DFT results

Q: What does transition-state theory on r2SCAN+rVV10 give for the reaction O-H* + HfCpCl3 → O-Hf(C5H5)Cl2* + HCl (HfCpCl3 = trichloro(cyclopentadienyl)hafnium) at a full inhibitor layer of (dimethylamino)trimethylsilane (bound by SiMe3(NMe2) + H* → SiC3H9* + C2H7N; 2.8 per nm²), less one molecule per cell, on amorphous SiO2 with 4.1×10¹⁴ OH/cm² (1.45 nm² periodic slab, gas held at 10 Pa) (remark: not checked against measurements; one patch of a glass that a learned potential made; the slab has a lower form; with estimated vibrations)?
A: The Arrhenius activation energy of the reaction from the adsorbed state (250 °C) is 0.66 eV, the log10 of the prefactor of the reaction from the adsorbed state in s⁻¹ (250 °C) is 12.0, the log10 of the rate constant of the reaction from the adsorbed state in s⁻¹ (250 °C) is 5.6, the log10 of the reverse rate constant in s⁻¹ (250 °C) is 9.7, the Arrhenius activation energy of desorption of the gaseous product (250 °C) is 0.21 eV and the log10 of the prefactor of desorption of the gaseous product in s⁻¹ (250 °C) is 14.5.

Q: What does HSE06 on r2SCAN+rVV10 geometries give for Cd-substituted wurtzite ZnO (25% cation-site substitution) (cell relaxed to zero stress, single Zn36Cd12O48 SQS, lowest-energy polarization inversion path found with no imposed uniformity, 48 f.u.)?
A: The theoretical band gap (at the transition state) is 2.04 eV.